When gold at the tantalum position in B-Ta2O5 is calculated with DFT-HSE06, the (2-/3-) thermodynamic transition level above the valence band edge is 3.15 eV, the (2-/3-) thermodynamic transition level below the conduction band edge is 1.55 eV, the (3-/4-) thermodynamic transition level above the valence band edge is 3.32 eV and the (3-/4-) thermodynamic transition level below the conduction band edge is 1.39 eV.
We ran DFT-HSE06 on Co on Al's site in Ag2Al2Se3S (C2) and found that its (+/0) thermodynamic transition level above the valence band edge is 0.01 eV, its (+/0) thermodynamic transition level below the conduction band edge is 2.49 eV, its (0/-) thermodynamic transition level above the valence band edge is 0.38 eV and its (0/-) thermodynamic transition level below the conduction band edge is 2.12 eV.